Calculated properties

HfNiAuAl [#164], substitutional Zr on the Hf site, 1/8 substitution by DFT-HSE06 → substitution energy -0.1 eV
Sc<sub>5</sub>InAl<sub>2</sub> [#140], substitutional Ti on the Sc site (6-fold site), 1/20 substitution by r²SCAN+SOC (remark: doubtful: it includes the strain energy of another functional's geometry) → substitution energy 0.6 eV
chalcopyrite AgInTe<sub>2</sub>, substitutional Sc on the In site, 1/8 substitution by DFT-PBEsol → substitution energy -1.4 eV
CrAu<sub>12</sub>In<sub>3</sub> [#123], substitutional Ag on the In site (site 1 of 2), 1/6 substitution by DFT-r2SCAN (remark: doubtful) → substitution energy 0.1 eV
diamond-cubic Ge [Fd-3m], S substituting for Ge, 1 in 54 by MACE-MPA-0 (machine-learned potential) → substitution energy 0.5 eV
CdHg<sub>2</sub>S<sub>3</sub> [#9], substitutional P on the S site (site 3 of 3), 1/18 substitution by DFT-PBEsol → substitution energy 1.5 eV
InTeS [#63], substitutional Bi on the Te site, 1/12 substitution by DFT-r2SCAN → substitution energy 0.4 eV
Ga<sub>2</sub>S<sub>2</sub>Te [#109], substitutional Cu on the Ga site, 1/16 substitution by DFT-r2SCAN → substitution energy 2.5 eV